## Ni3Au2AgGe2 (Amm2)
DFT-PBEsol results
formation energy from the elements: -0.02 eV per atom

## LiTlBr$_{2}$Cl$_{2}$ (Cm)
r²SCAN+D3(BJ) results
formation energy from the elements: -1.24 eV per atom

## BaScSiF (P4/nmm)
DFT (r2SCAN) results
formation energy from the elements: -1.95 eV per atom

## Zr$_{2}$Zn$_{3}$Al$_{3}$ (Pmmm)
PET-MAD-S 1.6 (machine-learned potential) results
formation energy from the elements: -0.49 eV per atom

## CaMg$_{2}$Ag$_{4}$ (I4/mmm)
hybrid DFT (HSE06) results
remark: doubtful: it includes the strain energy of another functional's geometry
formation energy from the elements: -0.22 eV per atom

## TaHf$_{7}$N$_{4}$ (P3m1)
MACE-MPA-0 (machine-learned potential) results
formation energy from the elements: -1.24 eV per atom

## V$_{4}$GaSi (P4/mmm)
DFT-PBEsol results
formation energy from the elements: -0.36 eV per atom

## BaHg$_{2}$P$_{2}$ (P-3m1)
DFT-PBEsol results
formation energy from the elements: -0.44 eV per atom

## CaSn2Te3 (Immm)
DFT-PBEsol results
formation energy from the elements: -0.72 eV per atom

## Zn$_{4}$N$_{2}$Se (Cmcm)
DFT (r2SCAN) results
formation energy from the elements: -0.03 eV per atom

## HfCrPt$_{6}$ (P4/mmm)
DFT-PBEsol results
formation energy from the elements: -0.65 eV per atom

## La$_{2}$Ir$_{4}$GaPb$_{3}$ (P-4m2)
hybrid DFT (HSE06) results
formation energy from the elements: -0.39 eV per atom

## Fe$_{3}$PtNi$_{2}$ (Pmma)
SevenNet-0 (machine-learned potential) results
formation energy from the elements: -0.06 eV per atom

## ordered Sn$_{0.25}$Ge$_{0.5}$Si$_{0.25}$Se$_{2}$ (P-4)
MS-PBEl results
remark: doubtful: it relaxed to a cell whose proportions differ from the given one's by over 8%
formation energy from the elements: -0.31 eV per atom

## ε-InSe (P-6m2)
PBEsol+D3(BJ) results
formation energy from the elements: -0.47 eV per atom
measured: InSe (phase not stated): formation enthalpy = -0.6115 eV/atom (298.15 K)

## C$_{10}$H$_{10}$Br$_{4}$N$_{2}$Zn (P2$_{1}$/c)
r²SCAN+D3(BJ) results
formation energy from the elements: -0.31 eV per atom

## Sn$_{2}$ZrSSe$_{5}$ (P3m1)
hybrid DFT (HSE06) results
remark: doubtful: it includes the strain energy of another functional's geometry
formation energy from the elements: -0.80 eV per atom

## Cu2BiSbS2F4 (Amm2)
DFT-PBEsol results
formation energy from the elements: -1.27 eV per atom

## NiCo$_{3}$Si$_{8}$ (Cmmm)
DFT-PBEsol results
formation energy from the elements: -0.58 eV per atom

## Cs2TlGaCl6 (P4/mmm)
DFT (r2SCAN) results
formation energy from the elements: -1.56 eV per atom

## ordered In$_{0.8}$Al$_{0.2}$P$_{0.4}$As$_{0.6}$ (R3m)
DFT (r2SCAN) results
formation energy from the elements: -0.42 eV per atom

## InSn$_{2}$TaO$_{6}$ (Fm-3m)
DFT-PBEsol results
formation energy from the elements: -1.79 eV per atom

## Cs2Sn2O5 (C2/m)
DFT-PBEsol results
formation energy from the elements: -1.61 eV per atom

## Ti$_{2}$Ni$_{12}$Si$_{7}$ (P-3)
hybrid DFT (HSE06) results
remark: doubtful: it includes the strain energy of another functional's geometry
formation energy from the elements: -0.61 eV per atom

## NaAc$_{2}$FeS$_{6}$ (Fm-3m)
DFT-PBEsol results
formation energy from the elements: -1.22 eV per atom

## Zr3SiP (Cmcm)
DFT (r2SCAN) results
formation energy from the elements: -1.04 eV per atom

## YW$_{4}$Cu$_{3}$O$_{12}$ (Im-3)
hybrid DFT (HSE06) results
remark: doubtful: it includes the strain energy of another functional's geometry
formation energy from the elements: -1.64 eV per atom

## RuCa2SbO6 (C2/m)
DFT (r2SCAN) results
formation energy from the elements: -2.19 eV per atom

## LaNi$_{4}$Al$_{2}$ (I4/mmm)
DFT (r2SCAN) results
formation energy from the elements: -0.46 eV per atom

## NbMoRuIr$_{5}$ (Pmm2)
DFT (r2SCAN) results
formation energy from the elements: -0.46 eV per atom

## PtB (R-3m)
DFT (r2SCAN) results
remark: doubtful: it includes the strain energy of another functional's geometry
formation energy from the elements: -0.20 eV per atom

## ordered Mg$_{0.4}$Cd$_{0.2}$Zn$_{0.4}$Se (I-4m2)
DFT-PBEsol results
formation energy from the elements: -0.85 eV per atom